DFT results

| Compound | Space group | Theory | Reflectance at a wavelength of 450 nm [%] | Reflectance at a wavelength of 550 nm [%] | Reflectance at a wavelength of 633 nm [%] | Reflectance at a wavelength of 650 nm [%] |
|---|---|---|---|---|---|---|
| NbTiZn | P4/nmm, no. 129 | r²SCAN | 57 | 57 | 64 | 67 |
| Ir6NbW | P-6m2, no. 187 | r²SCAN | 60 | 57 | 56 | 57 |